{"compound": "gaseous TePhCl", "system": "name: chloro(phenyl)tellurium", "method": "ωB97M-V//ωB97X-D3(BJ)", "Te 5p character of the vertically ionized orbital [%]": 85, "Cl 3p character of the vertically ionized orbital [%]": 12, "hole-orbital RMS radius (vertical ionisation) [angstrom]": 1.7}